First-principles data

1. CoLa2 (space group No. 12), nitrogen in an interstitial position: r2SCAN+rVV10 binding energy of an extra nitrogen atom to the host lattice 2.68 eV, relaxation volume of one N interstitial -11.3 Å^3, ΔM_tot of the cell on adding one N atom 0.00 μB